Task: estimate the RPBE result for NaBiRu2O6 (Cmm2).
Answer: average DOS within approximately ±0.2 eV of the Fermi level 0.522 states/eV per atom

Q: What does DFT (PBEsol) give for SrCd₄S₅ (R3̄m) (at p = 1.5 GPa)?
A: The relative volume change is -1.866 %.

Task: estimate the SevenNet-l3i5 (machine-learned potential) result for GeSnN₂ (R3̄m).
Answer: E_form 0.5 eV/atom

Task: estimate the optB88-vdW result for InBi (P4/nmm) (+1.5% biaxial strain in the (001) plane) (remark: doubtful: the k-mesh, or the interpolation on it, may be too coarse).
Answer: mean carrier speed at the Fermi energy 6.248 10⁵ m/s